Calculated properties

r2SCAN gives the fcc Cu Σ3(112)[1-10] symmetric tilt GB with Cl solute (1.6 solute atoms/nm²) (remark: this method missed its lab check) a segregation energy at the most stable site, relative to the most stable site in bulk Cu (negative = bound) of -0.67 eV.